Simulation summary

Experimentally, PtPb4 (P4/nbm) has a superconducting temperature of 2.8 K (tetragonal, related to C16). At the isotropic Eliashberg theory in r2SCAN level, PtPb4 (P4/nbm, no. 125) shows an isotropic Eliashberg Tc (r2SCAN) of 3.5 K.
At the r2SCAN+rVV10 level, CsInSe2 (I4/mcm, no. 140) shows an orientation-averaged dn/dp of 38.79 10⁻³ per GPa, a highest photoelastic stress coefficient of 46.9 per TPa, a maximum M2 (longitudinal acoustic mode) of 76.54 10⁻¹⁵ s³/kg and a maximum Brillouin figure of merit n⁷p²/(ρv) of 854 10⁻⁹ m² s/kg.
According to DFT-r2SCAN, PtCuAl2 (Fm-3m, no. 225) has a logarithmic average phonon frequency ω_log in r2SCAN of 12.0 meV, a r2SCAN London penetration depth λL in the clean limit of 31 nm, an intrinsic coherence length ξ0 from r²SCAN of 6519 nm and an electron–phonon coupling constant times mean square phonon energy in r2SCAN of 144 meV².
At the DFT-r2SCAN level, MgTiB4 (P6/mmm, no. 191) shows a ΔEf of -0.62 eV per atom.
At the DFT-r2SCAN level, Hg2P2O7·2H2O (P-1, no. 2) shows an optical dielectric constant calculated with r2SCAN of 3.20.
According to r2SCAN+rVV10 with independent particles and HSE06's gap, at long wavelengths, RbIBr2 (Pnma) has an independent-particle birefringence Δn in the long-wavelength limit of 0.692 and a static refractive index in the independent-particle approximation of 2.12.
According to r2SCAN+rVV10, Mn5Se4S (R-3m, no. 166) has a largest atomic magnetic moment of 4.34 μ_B, a magnetisation μ0M of 0.00 T and a magnetic energy difference ΔE = E_other − EFM (lowest-energy other order) of -106 meV per magnetic atom.
According to DFT-r2SCAN, Ru3AlC (Pm-3m) has a ΔEf of -0.09 eV per atom.
At the DFT-HSE06 level, Ti2PoO6 (P-31m, no. 162) shows a computed energy gap of 2.46 eV.
At the DFT-HSE06 level, LiSrP (P4/nmm, no. 129) shows a computed minimum direct band gap of 1.51 eV.
At the r2SCAN+U level, Na2MnI2Br2 (Cmmm, no. 65) shows a DOS effective mass of electrons mde of 4.42 m_0, a smallest vertical gap to the next band up among states near the conduction band edge of 0.38 eV, an electron effective mass in the lightest direction of 0.57 m_0, a CB to CB+1 separation ΔE at the CBM k-point of 0.44 eV, a hole density-of-states effective mass of 4.56 m_0 and a smallest energy separation to the next band among states near the valence band maximum of 0.49 eV.
At the DFT-r2SCAN level, delafossite YCuO2 (R-3m, no. 166) shows a crystallographic density Dx of 5.00 g/cm3, a formation energy with respect to competing phases of 19 meV per atom and a cohesive energy (E_coh) of 6.02 eV per atom.